Crystal, System, Theory, "⟨d(C–Si)⟩ (defect C, 3 neighbors, 64-site cell, 1 k-point) [Å]"
Si, "bismuth–carbon defect pair (Bi_Si–C_Si), charge +1, C3v symmetry", PBEsol at r²SCAN's lattice, 1.979